| Formula | Space group | Method | Compressional wave speed in the polycrystal [km/s] | Polycrystalline transverse sound velocity [km/s] | Debye temperature (TD) derived from the elastic tensor [K] |
|---|---|---|---|---|---|
| Ruddlesden–Popper Sn₂Sr₃O₇ | #36 | r²SCAN, from the elastic constants | 6.13 | 3.31 | 454 |
| Al₄SbAs₃ | #215 | r²SCAN+rVV10, from the elastic constants | 5.68 | 3.23 | 367 |